Computed values

K₂VTe₃O₁₂ in R3̄m
functional: r2SCAN+rVV10
m*_DOS,e: 1.58 m_0
m*_DOS,h: 10.64 m_0
smallest vertical gap to the next band up among states near the conduction band edge: 0.39 eV
electron effective mass in the lightest direction: 0.97 m_0
effective electron mass mn* in the direction of largest mass: 1.34 m_0
splitting between the spin-up and spin-down conduction band minima: 0.13 eV

8H-SiC
functional: DFT-r2SCAN
m*_DOS,e: 0.88 m_0
m*_DOS,h: 2.40 m_0
smallest vertical gap to the next band up among states near the conduction band edge: 0.08 eV
electron effective mass in the lightest direction: 0.34 m_0
effective electron mass mn* in the direction of largest mass: 0.62 m_0
splitting between the spin-up and spin-down conduction band minima: 0.00 eV
lab value: SiC (phase not stated): electron mass = 0.6 m_e (mean value)

LiBS₂ in I4̄2d
functional: DFT-r2SCAN
m*_DOS,e: 0.43 m_0
m*_DOS,h: 0.53 m_0
smallest vertical gap to the next band up among states near the conduction band edge: 2.35 eV
electron effective mass in the lightest direction: 0.31 m_0
effective electron mass mn* in the direction of largest mass: 0.51 m_0
splitting between the spin-up and spin-down conduction band minima: 0.00 eV

KGaO2 in I-42d
functional: DFT-r2SCAN
m*_DOS,e: 0.40 m_0
m*_DOS,h: 4.62 m_0
averaged hole mass from the r2SCAN meta-GGA: 4.12 m_0
smallest vertical gap to the next band up among states near the conduction band edge: 3.68 eV
electron effective mass in the lightest direction: 0.39 m_0
effective electron mass mn* in the direction of largest mass: 0.41 m_0

CaO₂ in Pa3̄
functional: DFT-r2SCAN
m*_DOS,e: 19.88 m_0
m*_DOS,h: 8.48 m_0
smallest vertical gap to the next band up among states near the conduction band edge: 0.00 eV
electron effective mass in the lightest direction: 4.66 m_0
effective electron mass mn* in the direction of largest mass: 4.66 m_0
splitting between the spin-up and spin-down conduction band minima: 0.00 eV

Sr16Ag2Zr3Ti11O48 in P1
functional: r2SCAN, without spin-orbit coupling, at 300 K
m*_DOS,e: 1.89 m_0
m*_DOS,h: 2.90 m_0

K₃Mn₂H₂Cl₅ in Immm
functional: r2SCAN+rVV10
m*_DOS,e: 11.75 m_0
m*_DOS,h: 7.27 m_0
smallest vertical gap to the next band up among states near the conduction band edge: 0.00 eV
electron effective mass in the lightest direction: 6.13 m_0
effective electron mass mn* in the direction of largest mass: 35.42 m_0
splitting between the spin-up and spin-down conduction band minima: 0.00 eV

ZnBe4S5 in Cmc21
functional: DFT-r2SCAN
m*_DOS,e: 1.00 m_0
m*_DOS,h: 1.66 m_0
smallest vertical gap to the next band up among states near the conduction band edge: 0.00 eV
electron effective mass in the lightest direction: 0.36 m_0
effective electron mass mn* in the direction of largest mass: 0.87 m_0
splitting between the spin-up and spin-down conduction band minima: 0.00 eV

SnO(SeO₄) in C2/c
functional: r2SCAN+rVV10
m*_DOS,e: 0.45 m_0
m*_DOS,h: 7.43 m_0
smallest vertical gap to the next band up among states near the conduction band edge: 1.62 eV
electron effective mass in the lightest direction: 0.40 m_0
effective electron mass mn* in the direction of largest mass: 0.51 m_0
splitting between the spin-up and spin-down conduction band minima: 0.00 eV

Li₂TeO₄ in C2/c
functional: r2SCAN+rVV10
m*_DOS,e: 0.65 m_0
m*_DOS,h: 7.75 m_0
smallest vertical gap to the next band up among states near the conduction band edge: 1.66 eV
electron effective mass in the lightest direction: 0.52 m_0
effective electron mass mn* in the direction of largest mass: 1.03 m_0
splitting between the spin-up and spin-down conduction band minima: 0.00 eV

YSnF₇ in P2₁
functional: DFT-r2SCAN
m*_DOS,e: 0.85 m_0
m*_DOS,h: 13.73 m_0
smallest vertical gap to the next band up among states near the conduction band edge: 0.79 eV
electron effective mass in the lightest direction: 0.82 m_0
effective electron mass mn* in the direction of largest mass: 1.00 m_0
splitting between the spin-up and spin-down conduction band minima: 0.00 eV

Li₃Zn₂Be₂Al₃S₁₀ in P1
functional: DFT-r2SCAN
m*_DOS,e: 0.45 m_0
m*_DOS,h: 1.93 m_0
smallest vertical gap to the next band up among states near the conduction band edge: 0.15 eV
electron effective mass in the lightest direction: 0.29 m_0
effective electron mass mn* in the direction of largest mass: 0.76 m_0
splitting between the spin-up and spin-down conduction band minima: 0.00 eV

La₃AgSiSe₇ in P6₃
functional: r2SCAN+rVV10, without spin-orbit coupling, at 300 K
m*_DOS,e: 1.56 m_0
m*_DOS,h: 2.22 m_0

InAsO₄ in Cmcm
functional: r2SCAN+rVV10
m*_DOS,e: 0.30 m_0
m*_DOS,h: 2.29 m_0
smallest vertical gap to the next band up among states near the conduction band edge: 3.12 eV
electron effective mass in the lightest direction: 0.28 m_0
effective electron mass mn* in the direction of largest mass: 0.34 m_0
splitting between the spin-up and spin-down conduction band minima: 0.00 eV

ZnBe₃Se₄ in I4̄2m
functional: r2SCAN+rVV10, without spin-orbit coupling, at 300 K
m*_DOS,e: 0.54 m_0
m*_DOS,h: 1.32 m_0

Li₂HgCl₄ in Cmmm
functional: r2SCAN+rVV10
m*_DOS,e: 0.43 m_0
m*_DOS,h: 4.29 m_0
smallest vertical gap to the next band up among states near the conduction band edge: 3.51 eV
electron effective mass in the lightest direction: 0.40 m_0
effective electron mass mn* in the direction of largest mass: 0.49 m_0
splitting between the spin-up and spin-down conduction band minima: 0.00 eV

InSnAsO6 in P-31c
functional: r2SCAN+rVV10
m*_DOS,e: 0.23 m_0
m*_DOS,h: 17.66 m_0
smallest vertical gap to the next band up among states near the conduction band edge: 2.59 eV
electron effective mass in the lightest direction: 0.23 m_0
effective electron mass mn* in the direction of largest mass: 0.24 m_0
splitting between the spin-up and spin-down conduction band minima: 0.00 eV

Y₄Al₄O₁₁ in P1
functional: DFT-r2SCAN
m*_DOS,e: 2.68 m_0
m*_DOS,h: 2.19 m_0
smallest vertical gap to the next band up among states near the conduction band edge: 0.54 eV
electron effective mass in the lightest direction: 1.44 m_0
effective electron mass mn* in the direction of largest mass: 4.11 m_0
splitting between the spin-up and spin-down conduction band minima: 0.00 eV

CsRbAgNbS₄ in C2/c
functional: r2SCAN+rVV10
m*_DOS,e: 5.33 m_0
m*_DOS,h: 4.25 m_0
smallest vertical gap to the next band up among states near the conduction band edge: 0.01 eV
electron effective mass in the lightest direction: 2.33 m_0
effective electron mass mn* in the direction of largest mass: 12.57 m_0
splitting between the spin-up and spin-down conduction band minima: 0.00 eV

MgGeO₃ ilmenite
functional: r2SCAN+rVV10
m*_DOS,e: 0.36 m_0
m*_DOS,h: 10.66 m_0
smallest vertical gap to the next band up among states near the conduction band edge: 2.87 eV
electron effective mass in the lightest direction: 0.35 m_0
effective electron mass mn* in the direction of largest mass: 0.40 m_0
splitting between the spin-up and spin-down conduction band minima: 0.00 eV

Be2Si2C3 in I-4m2
functional: DFT-r2SCAN
m*_DOS,e: 0.53 m_0
m*_DOS,h: 2.80 m_0
smallest vertical gap to the next band up among states near the conduction band edge: 2.00 eV
electron effective mass in the lightest direction: 0.29 m_0
effective electron mass mn* in the direction of largest mass: 0.33 m_0
splitting between the spin-up and spin-down conduction band minima: 0.00 eV

GdCu₁₈In₉Ga₈O₃₆ in P3̄m1
functional: r2SCAN, without spin-orbit coupling, at 300 K
m*_DOS,e: 0.47 m_0
m*_DOS,h: 8.46 m_0

Li₆CaTe₄ in P4₂/nmc
functional: DFT-r2SCAN
m*_DOS,e: 0.64 m_0
m*_DOS,h: 3.57 m_0
averaged hole mass from the r2SCAN meta-GGA: 1.85 m_0
smallest vertical gap to the next band up among states near the conduction band edge: 0.00 eV
electron effective mass in the lightest direction: 0.45 m_0
effective electron mass mn* in the direction of largest mass: 0.56 m_0

InAlTeO₆ in P312
functional: r2SCAN+rVV10
m*_DOS,e: 0.29 m_0
m*_DOS,h: 21.31 m_0
smallest vertical gap to the next band up among states near the conduction band edge: 4.35 eV
electron effective mass in the lightest direction: 0.29 m_0
effective electron mass mn* in the direction of largest mass: 0.31 m_0
splitting between the spin-up and spin-down conduction band minima: 0.00 eV